Computed values

r2SCAN gives an O atom (bonded to 4 In at 2.11 to 2.38 Å) in InGaZnO₄ in a low-density amorphous state at 5.24 g/cm³ (defect-free, quenched sample 2) (remark: such values missed their lab check; a learned potential made the glass) a nuclear quadrupole coupling constant C_Q of ¹⁷O of 2.70 MHz and an EFG tensor asymmetry of 0.79.